Calculated properties

PBEsol on r2SCAN geometries predicts that the recoil ejection of HfF from the surface of amorphous HfO2 surface with 6.7 nm⁻² OH, modified by OH→F replacement at 5.0 nm⁻² (kick along the outward surface normal applied to HfF as a unit, 3 Hf-O and 2 Hf-F surface bonds, Hf 1.91 Å beneath the topmost atom, 1.19 nm² supercell, T = 0 K) (remark: not checked against measurements; a learned potential made the glass) has an E_removal (neutral HfF to infinite separation, unrelaxed) of 20.10 eV.